crystal & system & functional & remark & surface density of contacts between the film's Hf and the electrode's Ti [per nm²] & smallest interatomic separation between film-side Hf and electrode-side Ti [angstrom] & mean interfacial bond length between film Hf and electrode Ti [angstrom] \\
\hline
shorted metal-ferroelectric-metal structure of Pca2_1 Hf0.5Zr0.5O2(001) with Ti-terminated TiN(111) as top and bottom electrodes & 8 cation planes thick, ordered alloy, rock-salt TiN strained to fit the film, abrupt single-domain model, polarization counted from cubic fluorite, with Ti in place of all the outermost cations at its top interface, polarized toward the top interface, at the interface that the polarization points away from & r²SCAN+rVV10 & not checked against measurements; the film became distorted at an interface & 12.6 & 2.93 & 3.40 \\
shorted metal-ferroelectric-metal structure of Pca2_1 Hf0.5Zr0.5O2(001) with C-terminated TiC(111) as top and bottom electrodes & 8 cation planes thick, ordered alloy, rock-salt TiC strained to fit the film, single domain, polarization counted from cubic fluorite, at the interface that the polarization points toward & r²SCAN+rVV10 & not checked against measurements; an electrode reconstructed; an interface reacted; the film reconstructed here & 10.1 & 3.33 & 3.58 \\